Simulation summary

| crystal | space group | theory | remark | enthalpy of mixing ΔH$_{mix}$ from the P4mm end members Nb$_{3}$MoCo$_{2}$Cu$_{2}$ and Nb$_{3}$MoNi$_{2}$Cu$_{2}$ [meV/atom] |
|---|---|---|---|---|
| Nb6Mo2CoNi3Cu4 | Fmm2 | PBEsol | doubtful: the cell and its end members may not have kept one structure | 1.270 |